| Crystal | Space group | Theory | Result |
|---|---|---|---|
| CuNiMn$_{2}$N | P4/mmm | DFT (r2SCAN) | absorptive part of the interband relative permittivity at 0.5 eV 32; absorptive part of the interband relative permittivity at 0.75 eV 17; absorptive part of the interband relative permittivity at 1 eV 17; absorptive part of the interband relative permittivity at 1.25 eV 19; absorptive part of the interband relative permittivity at 1.5 eV 15; absorptive part of the interband relative permittivity at 2 eV 15 |
| In$_{12}$ScCa$_{3}$ | P4/mmm | DFT (r2SCAN) | absorptive part of the interband relative permittivity at 0.5 eV 99; absorptive part of the interband relative permittivity at 0.75 eV 64; absorptive part of the interband relative permittivity at 1 eV 56; absorptive part of the interband relative permittivity at 1.25 eV 49; absorptive part of the interband relative permittivity at 1.5 eV 39; absorptive part of the interband relative permittivity at 2 eV 17 |
| SnAg$_{2}$YS$_{4}$ | P2/m | DFT (r2SCAN) | absorptive part of the interband relative permittivity at 0.5 eV 0.00; absorptive part of the interband relative permittivity at 0.75 eV 0.01; absorptive part of the interband relative permittivity at 1 eV 0.63; absorptive part of the interband relative permittivity at 1.25 eV 1.4; absorptive part of the interband relative permittivity at 1.5 eV 1.8; absorptive part of the interband relative permittivity at 2 eV 7.5 |
| PtLuSi | Pnma | DFT (r2SCAN) | absorptive part of the interband relative permittivity at 3 eV 11; absorptive part of the interband relative permittivity at 5 eV 9.1 |
| Au$_{2}$AgPd | Fm-3m | DFT (r2SCAN) | absorptive part of the interband relative permittivity at 0.5 eV 86; absorptive part of the interband relative permittivity at 0.75 eV 21; absorptive part of the interband relative permittivity at 1 eV 11; absorptive part of the interband relative permittivity at 1.25 eV 12; absorptive part of the interband relative permittivity at 1.5 eV 12; absorptive part of the interband relative permittivity at 2 eV 13 |
| Os$_{2}$LaB$_{2}$ | Fddd | DFT (r2SCAN) | absorptive part of the interband relative permittivity at 0.5 eV 31; absorptive part of the interband relative permittivity at 0.75 eV 26; absorptive part of the interband relative permittivity at 1 eV 19; absorptive part of the interband relative permittivity at 1.25 eV 20; absorptive part of the interband relative permittivity at 1.5 eV 19; absorptive part of the interband relative permittivity at 2 eV 23 |
| Al$_{2}$PdIrSr | P4/nmm | DFT (r2SCAN) | absorptive part of the interband relative permittivity at 3 eV 9.3; absorptive part of the interband relative permittivity at 5 eV 3.8 |
| Al$_{8}$Fe$_{4}$Gd | I4/mmm | DFT (r2SCAN) | absorptive part of the interband relative permittivity at 0.5 eV 61; absorptive part of the interband relative permittivity at 0.75 eV 35; absorptive part of the interband relative permittivity at 1 eV 35; absorptive part of the interband relative permittivity at 1.25 eV 30; absorptive part of the interband relative permittivity at 1.5 eV 20; absorptive part of the interband relative permittivity at 2 eV 17 |
| Y2Ru2Al | C2/c | DFT (r2SCAN) | absorptive part of the interband relative permittivity at 3 eV 16; absorptive part of the interband relative permittivity at 5 eV 6.6 |
| Al$_{8}$MgY$_{3}$ | P3m1 | DFT (r2SCAN) | absorptive part of the interband relative permittivity at 0.5 eV 109; absorptive part of the interband relative permittivity at 0.75 eV 63; absorptive part of the interband relative permittivity at 1 eV 39; absorptive part of the interband relative permittivity at 1.25 eV 32; absorptive part of the interband relative permittivity at 1.5 eV 27; absorptive part of the interband relative permittivity at 2 eV 29 |
| La3Pd6Ag2 | Im-3m | DFT (r2SCAN) | absorptive part of the interband relative permittivity at 3 eV 13; absorptive part of the interband relative permittivity at 5 eV 8.0 |
| Pt$_{7}$Pd$_{2}$Sr$_{3}$ | R-3m | DFT (r2SCAN) | absorptive part of the interband relative permittivity at 3 eV 9.2; absorptive part of the interband relative permittivity at 5 eV 4.8 |